TaMoO5 [C2/c] was studied in r2SCAN+U, where its electron mass (normal to the bc plane) equals 0.33 m_e, its electron mass (along b) equals 0.98 m_e and its electron mass (along c) equals 2.4 m_e.
Within r2SCAN, YSc2Au [Immm] is found to have a permittivity at 633 nm (ε1) of -1.4 and a permittivity at 633 nm (ε2) of 14.